{"compound": "Ti₂HfGeO₈", "space_group": "Pm", "system": "neutral Hf-on-Ti antisite (HfTi) (site 2 of 2), 24-atom cell", "method": "DFT-HSE06", "theoretical widest gap near the Fermi level [eV]": 4.889, "theoretical gap between filled and empty levels [eV]": 4.889}
{"compound": "MgFeIr2", "space_group": "P4/mmm", "system": "neutral Ir vacancy, 32-atom cell", "method": "DFT-PBEsol", "mean outward shift of the defect site's first shell of neighbours [Å]": -0.021, "largest shift of a host atom [Å]": 0.089}
{"compound": "(100) IrCs₂ClBr₅ surface", "space_group": "I4mm", "system": "11.0 Å film", "method": "DFT-r2SCAN", "surface energy [J/m2]": 0.11}
{"compound": "MgAg₃ intermetallic", "space_group": "P6₃/mmc", "system": "(0001) slab, 9.5 Å film", "method": "DFT-r2SCAN", "mean distance to the nearest neighbour [Å]": 2.891, "distance between the film's outermost nuclei [Å]": 7.185, "shortest distance between two atoms [Å]": 2.880}
{"compound": "NpSi₃ (neptunium silicide)", "space_group": "P4/mmm", "method": "DFT (LDA)", "density of states within about 0.4 eV of the Fermi level [states/eV per atom]": 1.168, "largest spin moment on one atom [μB]": 1.862}
{"compound": "Ga5P4Sb", "space_group": "I-4", "method": "PET-OMAD-S+D3(BJ) (machine-learned potential)", "volume [Å³/atom]": 20.8}
{"compound": "HgCd₂S₂Se", "space_group": "I4̄m2", "method": "PBEsol0", "theoretical widest gap near the Fermi level [eV]": 1.942, "theoretical gap between filled and empty levels [eV]": 1.942}
{"compound": "HfCoSi (hafnium cobalt silicide)", "space_group": "Pnma", "system": "Mo atom occupying a Co lattice site (MoCo), 1 in 8", "method": "DFT-HSE06", "density of states within about 0.4 eV of the Fermi level [states/eV per atom]": 0.405}
{"compound": "epsilon-FeSi", "space_group": "P2₁3", "method": "CAM-B3LYP", "theoretical widest gap near the Fermi level [eV]": 4.364, "theoretical gap between filled and empty levels [eV]": 4.364, "expt.": "band gap = 0.06 eV (B20, approximate value)"}
{"compound": "CsGaSe₂ (cesium gallium selenide)", "space_group": "C2/c", "system": "In atom occupying a Ga lattice site (InGa), 1 in 8", "method": "DFT-r2SCAN", "substitution energy [eV]": 0.24}
{"compound": "Al₃InAs₂Sb₂", "space_group": "Cmm2", "system": "neutral vacant In site (VIn), 32-atom cell, from the pure elements", "method": "r²SCAN+D3(BJ)", "defect formation energy [eV]": 3.01}
{"compound": "CsVS₃ (cesium vanadium sulfide)", "space_group": "P1̄", "method": "MACE-MPA-0 (machine-learned potential)", "remark": "doubtful: it relaxed to a cell whose proportions differ from the given one's by over 8%", "shear modulus (Hill average) [GPa]": 8.62, "Young's modulus (Hill average) [GPa]": 22.83, "Poisson's ratio (Hill average)": 0.325}
{"compound": "MnPtFe₁₀ intermetallic", "space_group": "P1", "method": "DFT-PBEsol", "remark": "doubtful", "net moment [μB/atom]": 0.04}
{"compound": "CaMg₆In₄ intermetallic", "space_group": "P6̄m2", "system": "Cd atom occupying an In lattice site (CdIn) (6-fold site), 1 in 12", "method": "DFT-HSE06", "density of states within about 0.4 eV of the Fermi level [states/eV per atom]": 0.308}
{"compound": "Ca₂Bi₃ intermetallic", "space_group": "C2/m", "system": "(110) slab, 12.0 Å film", "method": "DFT-PBEsol", "work function [eV]": 3.89}
{"compound": "Co₃AlSi₅ (cobalt aluminum silicide)", "space_group": "P1̄", "system": "neutral Al-on-Si antisite (AlSi) (site 2 of 3), 36-atom cell, from the pure elements", "method": "DFT-r2SCAN", "defect formation energy [eV]": 0.23}